Computed values

We ran r²SCAN+rVV10 on the ligand transfer F* + Sn(acac)2 → acac* + SnF(acac), which hands acac to a top Sc atom (originally bonded to 5 F) on ScF3(100) at its fivefold site (cell area 1.62 nm²) (remark: the saddle covers only a later part of the step) and found that its Bader atomic charge of the reacting scandium atom in the transition-state structure is 2.27 e, its Bader atomic charge of the reacting fluorine atom in the transition-state structure is -0.76 e and its Bader atomic charge of the reacting tin atom in the transition-state structure is 1.49 e.